First-principles data

crystal & symmetry & case & theory & remark & result \\
\hline
Si & - & oxygen interstitial adjacent to platinum at a substitutional site, charge +1, spin 1/2, about Cs symmetry, nucleus: Si with 4 Si at 2.35 to 2.37 Å, 5.89 Å from the atom with the most spin, mean of 2 alike & DD-PBE0 on HSE06 geometries & probably depends on the cell's size & net spin on the atom (in its Voronoi cell) 0.012 electrons \\
monoclinic HfO2 & - & nitrogen-on-oxygen substitution adjacent to a carbon-on-oxygen substitution, charge +2, spin 1/2, on the O site with 3 Hf at a mean 2.08 Å and the O site with 3 Hf at a mean 2.08 Å, about C1 symmetry, nucleus: Hf with 6 O at 2.03 to 2.21 Å and 1 N at 2.37 Å, 3.5 Å from the atom with the most spin & DD-PBE0 on HSE06 geometries & - & net spin on the atom (in its Voronoi cell) 0.018 electrons \\
4H-SiC & - & oxygen-on-carbon substitution adjacent to an oxygen-on-carbon substitution, 4H polytype, charge -1, spin 1/2, on the hexagonal site of C and the hexagonal site of C, about C1 symmetry, nucleus: C with 4 Si at 1.86 to 1.94 Å, 4.68 Å from the atom with the most spin & r2SCAN on HSE06 geometries & - & net spin on the atom (in its Voronoi cell) 0.025 electrons \\
anatase TiO2 & - & iron-on-titanium substitution, charge -1, spin 5/2, about D2d symmetry, nucleus: Fe with 6 O at 1.98 to 2.04 Å, part of the defect and with the most spin & r2SCAN on HSE06 geometries & - & net spin on the atom (in its Voronoi cell) 4.150 electrons \\
ZnO & - & ruthenium-on-zinc substitution, charge +3, spin 1/2, about Cs symmetry, nucleus: Ru with 5 O at 1.77 to 2.08 Å, part of the defect and with the most spin & HSE06 & - & net spin on the atom (in its Voronoi cell) 0.718 electrons; net s spin on the atom (in its PAW sphere) 0.003 electrons; net p spin on the atom (in its PAW sphere) -0.001 electrons; net d spin on the atom (in its PAW sphere) 0.705 electrons \\
ordered Hf0.5Zr0.5O2 & Pc & oxygen self-interstitial adjacent to an oxygen self-interstitial, polar orthorhombic phase, Hf and Zr in alternate (001) planes, charge -1, spin 1/2, about C1 symmetry, nucleus: Hf with 7 O at 2.06 to 2.24 Å, 2.06 Å from the atom with the most spin & DD-PBE0 on HSE06 geometries & this charge is never the stable one & net spin on the atom (in its Voronoi cell) -0.008 electrons \\
β-Si3N4 & - & antimony-on-nitrogen substitution, charge -3, spin 1/2, on the N site with 3 Si at a mean 1.74 Å, about C1 symmetry, nucleus: Si with 2 N at 1.78 to 1.79 Å, 1 Sb at 2.39 Å and 1 Si at 2.40 Å, 2.39 Å from the atom with the most spin & PBEsol on HSE06 geometries & this charge is never the stable one & net spin on the atom (in its Voronoi cell) 0.057 electrons \\
alpha-quartz SiO2 & P3221 & Ga on Si's site next to N on O's site, charge +1, spin 1/2, about C1 symmetry, nucleus: Si with 3 O at 1.59 to 1.63 Å and 1 N at 1.82 Å, 1.82 Å from the atom with the most spin & PBEsol on HSE06 geometries & - & net spin on the atom (in its Voronoi cell) 0.010 electrons \\
InGaZnO4 & P2/m & zinc vacancy adjacent to a silicon-on-gallium substitution, Ga and Zn ordered in rows, charge 0, spin 1/2, about C1 symmetry, nucleus: Si with 4 O at 1.62 to 1.68 Å, part of the defect, 5.26 Å from the atom with the most spin & r2SCAN on HSE06 geometries & this charge is never the stable one & net spin on the atom (in its Voronoi cell) 0.000 electrons \\
C-type Y2O3 & - & hydrogen interstitial, charge 0, spin 1/2, about C3 symmetry, nucleus: Y with 6 O at 2.25 to 2.32 Å, 4.14 Å from the atom with the most spin, mean of 3 alike & DD-PBE0 on HSE06 geometries & this charge is never the stable one & net spin on the atom (in its Voronoi cell) 0.000 electrons \\
cubic diamond (C) & - & copper at a substitutional site, charge -1, spin 1, about C2v symmetry, nucleus: C with 4 C at 1.50 to 1.56 Å, 2.61 Å from the atom with the most spin, mean of 4 alike & r2SCAN on HSE06 geometries & - & net spin on the atom (in its Voronoi cell) -0.002 electrons \\
wurtzite GaN & P63mc & vacancy of Ga next to a vacancy of N, charge +3, spin 3/2, about Cs symmetry, nucleus: Ga with 4 N at 1.93 to 1.94 Å, 1.94 Å from the atom with the most spin, mean of 2 alike, the lower in isotropic coupling's size of 2 such & PBEsol on HSE06 geometries & a state with opposed spins is lower; the ground state is unsure & net spin on the atom (in its Voronoi cell) 0.002 electrons \\